First-principles data

Within PET-OMat-S (machine-learned potential), a neutral nickel vacancy in SrCa2LaNi (#123) (30-atom supercell, elemental reference states) is found to have an energy of formation of 0.8 eV.
Within LAK, Ag substituting for Au in Au (Fm-3m) (12.5% Ag) is found to have a density of states within about 0.4 eV of the Fermi energy of 0.294 states/eV per atom.
Neutral antisite lithium on the antimony sublattice in K2LiSb (#63) (32-atom supercell, elemental reference states) was studied in r²SCAN+rVV10 (remark: doubtful), where its energy of formation equals 3.8 eV.
A germanium atom occupying a ruthenium lattice site in RuAl6 (#63) (on 1 of 4 sublattice sites) was studied in HSE06, where its density of states within about 0.4 eV of the Fermi energy equals 0.310 states/eV per atom.
A sulfur atom occupying an oxygen lattice site (3-fold site) in RbLiZnO2 (#12) (8.33% S doping) was studied in PBEsol, where its calculated widest gap in the density of states around E_F equals 2.227 eV and its calculated HOMO-LUMO gap equals 2.227 eV.
ZrSi3S8 (#164) was studied in LDA, where its average volume per atom equals 18 Å3/atom.
The (11-20) surface plane of Ti4SnN2O (#187) (4.6 Å slab) was studied in HSE06, where its density of states within about 0.2 eV of the Fermi energy equals 0.270 states/eV per atom.
Within SCAN+rVV10, a neutral barium vacancy in BaMnPtO6 (#149) (supercell of 54 atoms) is found to have a cell spin magnetic moment of 4 μB and a largest single-site spin moment (m_max) of 2.510 μB.
In3Se4 (#166) was studied in r²SCAN+D3(BJ), where its unit cell dimension a equals 3.995 angstrom, its c equals 38.28 angstrom, its D_calc equals 6.217 g/cm^3, its average distance from each atom to its closest neighbor equals 2.724 angstrom and its mean interlayer distance equals 12.76 angstrom. Measurements on In3Se4 (R-3m) find a = 3.964, c = 39.59 Å (layered rhombohedral).
Within HSE06, the (1 0 0) surface plane of BaNiGa3 (#107) (4.4 Å slab) (remark: doubtful: it includes the strain energy of another functional's geometry) is found to have a specific surface energy of 0.8 J m⁻².
The (0 0 1) surface plane of Ca2MgO3 (#71) (14.6 Å slab) was studied in HSE06, where its calculated band gap equals 3.1 eV.
A chlorine atom occupying an oxygen lattice site (5-fold site) in lithium sodium carbonate (#189) (on 1 of 18 sublattice sites) was studied in rev-vdW-DF2 (remark: doubtful), where its calculated widest gap in the density of states around E_F equals 1.781 eV.
A selenium atom occupying a tellurium lattice site (site 3 of 3) in Sc5GeTe5 (#2) (on 1 of 15 sublattice sites) was studied in LDA (remark: doubtful: it includes the strain energy of another functional's geometry), where its substitutional energy equals -0.7 eV.
Within MACE-MPA-0 (machine-learned potential), BaPd8P2 (#12) is found to have a lowest ω_opt(Γ) (< 0 if imaginary) of 59.87 1/cm.
MnFe6Ga6 (Immm) was studied in HISS, where its density of states within about 0.4 eV of the Fermi energy equals 0.231 states/eV per atom, its electron spin polarization in an energy window around E_F equals -36.42 % and its largest single-site spin moment (m_max) equals 4.250 μB.
The (0 1 0) surface plane of WRuCu2Al6 (#38) (6.4 Å slab) was studied in HISS+SOC, where its work function equals 4.6 eV.
Ga4P3Bi (#215) was studied in PBEsol+D3, where its average volume per atom equals 23 Å3/atom.
Within N12, a sulfur atom occupying a nitrogen lattice site (site 2 of 3) in wurtzite-derived Zn3MoN4 (on 1 of 16 sublattice sites) is found to have a calculated widest gap in the density of states around E_F of 1.814 eV and a calculated HOMO-LUMO gap of 0.078 eV.
Within r²SCAN, an antimony atom occupying a selenium lattice site (6-fold site) in CsCuZrSe3 (#63) (on 1 of 18 sublattice sites) is found to have a substitutional energy of 2.6 eV.
Neutral antisite silicon on the iron sublattice (site 1 of 4) in Fe15Si (#221) (supercell of 32 atoms) was studied in PBEsol+DMFT, where its maximum PM-phase persistent d-shell moment equals 2.192 μB and its instantaneous d-shell moment (maximum over sites) equals 2.533 μB.
Within r²SCAN, the (11-20) surface plane of Hf2Ta2CN3 (#164) (7.7 Å slab) is found to have a work function of 4.2 eV.
The (10-11) surface of RhPt (R-3m) (7.0 Å film) was studied in WC (remark: doubtful: it includes the strain energy of another functional's geometry), where its specific surface energy equals 2.5 J m⁻².
Within HSE06, the (1 0 0) surface plane of GaAlAs2 (#44) (3.7 Å slab) is found to have a calculated band gap of 0.0 eV.
Within HSE06, a neutral carbon vacancy in Ca2NiC2 (#164) (supercell of 30 atoms) is found to have a density of states within about 0.4 eV of the Fermi energy of 0.425 states/eV per atom.